formula	space group	expt.	theory	result
Rb$_4$Na$_2$Zn$_2$O$_5$	C2/m	-	r2SCAN+rVV10	density 4.10 g/cm³; energy above competing phases 14 meV/atom; cohesive energy 3.24 eV/atom
Ba2S3	Ibam	-	r2SCAN+rVV10 with independent particles and HSE06's gap, where absorption reaches 1 per μm	photon energy at which absorption reaches 1 per μm 3.27 eV
NaAlSnSe4	I-4	-	r2SCAN+rVV10	density 4.01 g/cm³; energy above competing phases 29 meV/atom; cohesive energy 3.59 eV/atom
BiSbBr$_2$	C2/m	-	r2SCAN+D4	density 5.87 g/cm³; energy above competing phases 30 meV/atom
InGaN$_2$	Pna2$_1$	-	r2SCAN, of the electrons alone, at long wavelengths	refractive index 2.578; birefringence 0.050
AgBiTe$_2$	Fdd2	AgBiTe2 (phase not stated): density 8.14 g/cm³ (X-ray density)	r2SCAN+D4	density 7.87 g/cm³; energy above competing phases 68 meV/atom
HgF2	P4/nmm	-	r2SCAN+D4	density 9.89 g/cm³; energy above competing phases 28 meV/atom
InAlAs2	R3m	-	r2SCAN+rVV10	density 4.79 g/cm³; energy above competing phases 25 meV/atom; cohesive energy 3.59 eV/atom
ZnP$_2$S$_3$	P$\bar{1}$	-	r2SCAN+rVV10 with independent particles and HSE06's gap, at long wavelengths	long-wave birefringence by independent particles 0.469; long-wave refractive index by independent particles 2.55
wurtzite ZnPo	-	-	DFT-r2SCAN	electronic permittivity by r2SCAN 11.65
NaAuS	Cmcm	-	r2SCAN+rVV10	volume 22 Å³/atom
BiTe	P-3m1	-	r2SCAN, with faces that a learned potential relaxed and DFT didn't	formation energy of a 5 nm particle, from slabs that a learned potential relaxed and DFT didn't -0.116 eV per atom
ZrPdP	Pnma	-	DFT-r2SCAN	formation energy -1.2 eV/atom
perovskite CaNiH$_3$	-	-	DFT-r2SCAN	density 3.94 g/cm³; energy above competing phases -22 meV/atom; cohesive energy 3.27 eV/atom; states at Fermi level 0.16 per eV per atom
RaNiO$_2$	Cmcm	-	r2SCAN+rVV10	formation energy -2.0 eV/atom
ScIn$_3$O$_6$	R3	-	DFT-HSE06	magnetic moment 0.0 μB/atom